Computed values

Within DFT (PBE), a (110)-oriented surface of ordered Hf<sub>0.5</sub>Ti<sub>0.5</sub>Si<sub>2</sub> [F222] (4.3 Å film) is found to have a density of states within about 0.2 eV of the Fermi level of 0.495 states/eV per atom. Within DFT (PBEsol), Ru<sub>2</sub>ZnSi [P4/mmm] is found to have a density of states within about 0.2 eV of the Fermi level of 0.880 states/eV per atom, a mean Fermi velocity of 3.904 10⁵ m/s, a shear modulus (Hill average) of 110.2 GPa, a Young's modulus (Hill average) of 285.4 GPa, an elastic constant C11 of 371.4 GPa and an elastic constant C12 of 184.4 GPa. AuInSn [C2/m] was studied in DFT (PBE), where its density of states within about 0.2 eV of the Fermi level equals 0.375 states/eV per atom. Within PBE+SOC, HfIr3 [Pm-3m] is found to have a density of states within about 0.2 eV of the Fermi level of 0.696 states/eV per atom and a mean Fermi velocity of 4.792 10⁵ m/s.